Calculated properties

[r2SCAN+rVV10] Ba3Sn2O5(OH)4 (C2/m): density = 6.15 g/cm³, cohesive energy = 4.81 eV/atom